orthorhombic Ti5Si4 (Pnma), neutral V_{Si} defect, 4c site (0.04, 0.25, 0.39), under Si-rich conditions / r2SCAN / formation energy: 3.02 eV
Y0.5La0.5AgSb2 (P4/nmm), substitutionally disordered alloy / r²SCAN+rVV10 / mean nearest neighbour distances (La–Ag): 3.58 Å / mean nearest neighbour distances (La–Sb): 3.31 Å / mean nearest neighbour distances (Y–Ag): 3.57 Å / mean nearest neighbour distances (Y–Sb): 3.25 Å
monoclinic CuBi2SbO6 (P2_1/c), Si_{Sb} defect / HSE06 (remark: further charges may be stable) / transition level above valence band (0/-1): 0.55 eV / transition level below conduction band (0/-1): 2.32 eV
tetragonal PtSm2BaO5 (P4/mbm), V_{Ba} defect / HSE06 (remark: further charges may be stable; 4f levels left out) / transition level above valence band (-1/-2): 0.62 eV / transition level below conduction band (-1/-2): 3.28 eV
monoclinic C6H6NNaO3S (P2_1/c), F_{O} defect, 4e Wyckoff site, (x, y, z) = (0.09, 0.24, 0.46) / HSE06 / transition level above valence band (+1/-1): 1.93 eV / transition level below conduction band (+1/-1): 2.20 eV
Al2O3 (R-3c), Fe migration by the vacancy mechanism, corundum, on Al's site, paired with a vacancy of Al, charge -3, unpaired electrons: 5 / r2SCAN (remark: 1 of the search's elastic bands or relaxations gave no result, which could hide a lower path) / migration barrier (in all three dimensions): 2.36 eV / top of the highest hop in which the guest moves: 2.09 eV
tetragonal Al7Sr6O16F (I-42d), F_{O} defect, 16e site at (0.07, 0.19, 0.31), most favorable growth conditions for the defect / r²SCAN with HSE06 band edges / formation energy with Fermi level in mid gap: -0.68 eV
orthorhombic MgCaBaAsP (Cmc2_1), O_{As} defect / HSE06 (remark: further charges may be stable) / transition level above valence band (+1/0): 1.29 eV / transition level below conduction band (+1/0): 0.02 eV
tetragonal MgSrAsF(101) surface (P4/nmm), top layer As, then MgF, from the bulk band edges / HSE06 / electron affinity: 3.14 eV
CaGeO3 (P-1), interstitial O / r²SCAN with HSE06 band edges / emission width at 300 K (electron capture at charge -1): 0.86 eV
Ba3Mg2Sb4 (C2/m), (11-2) surface, ending in Mg over Sb / r²SCAN+rVV10 / outer atoms move out from slab middle (Mg): -0.38 Å
ScTaO4 (Pnc2), O vacancy, site 4c at 0.19 0.21 0.29 / DD-RSH-CAM (remark: further charges may be stable) / transition level above valence band (+2/+1): 4.33 eV / transition level below conduction band (+2/+1): 2.02 eV / transition level above valence band (+1/0): 5.03 eV / transition level below conduction band (+1/0): 1.32 eV